Computed values

PET-MAD-S 1.6 (machine-learned potential) predicts that a neutral B vacancy (site 2 of 6) in NbWB4 (P-6m2) (48-atom cell, from the pure elements) has a formation energy E_f of 2.92 eV. PBEsol+D3(BJ) gives the point defect Vac_Sb⁰ (site 4 of 4) in InGa₅As₂Sb₄ (P3m1) (36-atom cell, from the pure elements) (remark: doubtful: it includes the strain energy of another functional's geometry) a formation energy E_f of 2.97 eV.